Computed values

compound	symmetry	functional	result
orthorhombic Ir$_2$SnSi	Pmmn	r²SCAN	nearest neighbours (Ir–Si) 2.40 Å; nearest neighbours (Ir–Sn) 2.77 Å
rhombohedral La$_4$Te$_3$S	R$\bar{3}$m	r2SCAN+rVV10	nearest neighbours (La–S) 2.96 Å; nearest neighbours (La–Te) 3.18 Å
MgS	Pmmn	r²SCAN	nearest neighbours (Mg–S) 2.44 Å
Y4Co3In16	P4/mmm	r²SCAN	nearest neighbours (Co–In) 2.50 Å; nearest neighbours (In–In) 2.85 Å; nearest neighbours (Y–In) 3.22 Å
tetragonal CaIr$_2$GaGe	P4/nmm	r²SCAN	nearest neighbours (Ir–Ge) 2.44 Å; nearest neighbours (Ir–Ga) 2.52 Å; nearest neighbours (Ca–Ir) 3.17 Å
hexagonal Ti$_6$MnTe$_2$	P$\bar{6}$2m	r²SCAN	nearest neighbours (Ti–Mn) 2.46 Å; nearest neighbours (Ti–Te) 2.81 Å
triclinic AuAsAt	P$\bar{1}$	r2SCAN+rVV10	nearest neighbours (As–As) 2.44 Å; nearest neighbours (Au–As) 2.48 Å; nearest neighbours (Au–At) 2.82 Å
orthorhombic PuTaN$_3$	Pnma	r²SCAN	nearest neighbours (Ta–N) 2.06 Å; nearest neighbours (Pu–N) 2.29 Å
tetragonal Ca$_2$Pt$_4$SnGe$_3$	P$\bar{4}$m2	r²SCAN	nearest neighbours (Pt–Ge) 2.43 Å; nearest neighbours (Pt–Sn) 2.63 Å; nearest neighbours (Ca–Pt) 3.28 Å
rhombohedral Mg$_3$Sn$_4$	R$\bar{3}$m	r²SCAN	nearest neighbours (Mg–Sn) 2.98 Å
rhombohedral Na$_4$Nd$_3$TmS$_8$	R$\bar{3}$m	r²SCAN	nearest neighbours (Tm–S) 2.74 Å; nearest neighbours (Nd–S) 2.83 Å; nearest neighbours (Na–S) 2.92 Å
CoCu14Ga	Amm2	r²SCAN	nearest neighbours (Cu–Cu) 2.51 Å; nearest neighbours (Co–Cu) 2.52 Å; nearest neighbours (Co–Ga) 2.53 Å
CuScTe2	P-421m	r2SCAN+rVV10	nearest neighbours (Cu–Te) 2.69 Å; nearest neighbours (Sc–Te) 2.81 Å
orthorhombic BaAu	Pnma	r²SCAN	nearest neighbours (Au–Au) 3.13 Å; nearest neighbours (Ba–Au) 3.41 Å
tetragonal Cs$_4$Sr$_3$F$_{10}$	I4/mmm	r²SCAN	nearest neighbours (Sr–F) 2.38 Å; nearest neighbours (Cs–F) 2.86 Å
rhombohedral SrAgZn$_2$	R3m	r²SCAN	nearest neighbours (Zn–Zn) 2.60 Å; nearest neighbours (Ag–Zn) 2.64 Å; nearest neighbours (Sr–Ag) 3.20 Å